PBEsol gives a neutral Ga vacancy (site 1 of 6) in AlGa3As4 (P3m1) (48-atom cell) (remark: doubtful: the moment doesn't fit the electron count, so bands are partly filled on this k-mesh) a net spin moment of the cell of 0.811 μB and a largest spin moment on one atom of 0.147 μB.

PBEsol predicts that Y2HfN3 (P-3m1) has a volume of 13 Å³/atom.

PET-OMat-S (machine-learned potential) gives Cu4Au5Mg (P4/mmm) (remark: without LO-TO splitting) a highest zone-center phonon of 242 cm-1.

AM05 gives the (100) surface of TaRh2Ni (I4/mmm) (7.7 Å film) a density of states within about 0.2 eV of the Fermi level of 0.892 states/eV per atom.

r2SCAN+D3(BJ) gives a neutral La vacancy in LaHBr2 (P63/mmc) (32-atom cell) a net spin moment of the cell of 1 μB and a largest spin moment on one atom of 0.233 μB.

HSE06 gives Na4Sr2Se3S (Cm) a computed band gap of 3.5 eV.

HSE06 gives a neutral Cr vacancy in CrAg2O2 (P-3m1) (35-atom cell) a density of states within about 0.4 eV of the Fermi level of 0.125 states/eV per atom, a spin polarisation near the Fermi level of 60.06 %, a net spin moment of the cell of 13.41 μB and a largest spin moment on one atom of 2.133 μB.

r2SCAN gives a (100)-oriented film of FeCuCa2O3S (about 8 Å thick, with Al for the outermost Fe) (remark: doubtful) an electron affinity of 3.5 eV.